Computed values

[SOGGA11] AgInGeO4 in I-4, neutral O interstitial, 28-atom cell, from the pure elements (remark: doubtful: it includes the strain energy of another functional's geometry): E_form = 1.62 eV
[DFT-r2SCAN] tetragonal MgCu₂SiSe₄ in I4̄2m, no. 121: average electron effective mass = 0.16 mₑ
[r2SCAN+SOC] (112̄0)-oriented hexagonal Mg₄Pt₂GaSi surface in P6̄m2, no. 187, film thickness 4.3 Å (remark: doubtful: it includes the strain energy of another functional's geometry): surface formation energy = 1.18 J/m2
[DD-PBE0] trigonal RbFeS₂O₈ in P3̄, no. 147 (remark: not the ground state): calculated largest energy gap near the Fermi level = 4.881 eV, calculated highest occupied to lowest unoccupied eigenvalue gap = 4.881 eV, maximum local spin moment = 4.276 μB
[DFT-PBEsol] (010)-oriented monoclinic La₃NTeSe surface in P2₁/m, no. 11, film thickness 4.2 Å: N(E) within ~0.2 eV of EF = 0.864 states/eV per atom
[DFT-PBEsol] (112̄0)-oriented trigonal PtNiAgAl₃ surface in P3m1, no. 156, film thickness 5.8 Å: calculated electronic band gap = 0.00 eV
[DFT-r2SCAN] rock-salt silver chloride in Fm3̄m, no. 225, Pt incorporated on the Ag sublattice (Pt_Ag), substituted fraction x = 1/16: total spin magnetic moment of the cell = 1 μB, maximum local spin moment = 0.678 μB
[SOGGA] rhombohedral MgNi₆Ga₈ in R3̄, no. 148, neutral Ni antisite on the Ga site (Ni_Ga) (11-fold site), 30 atoms/cell: N(E) within ~0.4 eV of EF = 0.453 states/eV per atom
[r2SCAN+rVV10] wolframite indium niobate, Ni incorporated on the In sublattice (Ni_In), substituted fraction x = 1/4: total spin magnetic moment of the cell = 3 μB, maximum local spin moment = 1.997 μB
[DFT-HSE06] rhombohedral In₃Al₂Sb₅ in R3m, no. 160: calculated largest energy gap near the Fermi level = 0.933 eV, calculated highest occupied to lowest unoccupied eigenvalue gap = 0.933 eV
[r2SCAN+rVV10] monoclinic Zr₂TiMoSe₈ in C2/m, no. 12, nanosheet, layer number N = 1: energy of cleavage = 0.37 J/m2
[DFT-r2SCAN] (100)-oriented tetragonal WMo surface in P4/nmm, no. 129, film thickness 6.7 Å: avg. NN distance rNN = 2.664 angstrom, height difference between the highest and lowest nuclei in the film = 4.348 angstrom, shortest nearest-neighbor distance = 2.657 angstrom
[DFT-r2SCAN] orthorhombic Sc₄AsBi₃ in Cmmm, no. 65, neutral missing Bi atom (v_Bi) (site 1 of 2), vs. pure elements, 32 atoms/cell: E_form = 2.50 eV
[HISS] triclinic In₂SiS₃ in P1̄, no. 2: average electron effective mass = 0.43 mₑ
[PBEsol+DMFT] hexagonal V₂CS in P6₃/mmc, no. 194, Mg incorporated on the vanadium sublattice (Mg_V), substituted fraction x = 1/16: largest screened d-shell local moment in the paramagnetic phase = 0.266 μB, instantaneous d-shell moment (maximum over sites) = 1.806 μB
[PET-MAD-S 1.6 (machine-learned potential)] hexagonal Hf₄InGaN₂ in P6̄m2, no. 187: elastic stiffness coefficient c44 = 99.18 GPa, Voigt-Reuss-Hill Poisson ratio ν_VRH = 0.221, longitudinal wave velocity of the polycrystalline aggregate = 4.694 km s⁻¹, transverse wave speed cT in a polycrystalline solid = 2.808 km s⁻¹, Debye temperature ΘD from the average sound velocity = 365.9 K
[DFT-r2SCAN] wüstite (iron(II) oxide): length of lattice vector a = 4.264 angstrom, theoretical density = 6.156 g/cm3, avg. NN distance rNN = 2.132 angstrom, average distance from Fe to its 6 nearest neighbors = 2.132 angstrom [lab value: a = 4.29 Å (cubic), density = 5900 kg/m³ (293 K)]
[r2SCAN+rVV10] beta-TaNO in P2₁/c, no. 14, Cr incorporated on the Ta sublattice (Cr_Ta), substituted fraction x = 1/8 (remark: doubtful: it includes the strain energy of another functional's geometry): energy of substitution = 4.89 eV
[DFT-HSE06] (111)-oriented cubic Cs₂BiF₆ surface in Fm3̄m, no. 225, film thickness 5.4 Å: workfunction = 5.71 eV
[r2SCAN+D3(BJ)] Sb4SeTe5 in R3m, As substituting for Se, 1 in 4: calculated largest energy gap near the Fermi level = 0.216 eV, calculated highest occupied to lowest unoccupied eigenvalue gap = 0.000 eV
[DFT-HSE06] monoclinic SnGeBi₂Se₅ in Cm, no. 8, Cu incorporated on the Sn sublattice (Cu_Sn), substituted fraction x = 1/4 (remark: doubtful: the k-mesh, or the interpolation on it, may be too coarse): calculated largest energy gap near the Fermi level = 0.612 eV
[DFT-PBEsol] (010)-oriented orthorhombic Ce₂Ru₂Al surface in Cmce, no. 64, film thickness 9.9 Å: surface formation energy = 1.45 J/m2
[TM] Y2PtSi, (001) film, about 7 Å thick (on the ordered crystal's own axes): workfunction = 2.57 eV
[DFT-r2SCAN] SrSc2In3 in P4/mmm, neutral Sc-on-In antisite (13-fold site), 24-atom cell: mean radial displacement of the defect's first coordination shell (positive outward) = 0.025 angstrom, largest displacement of a host atom = 0.179 angstrom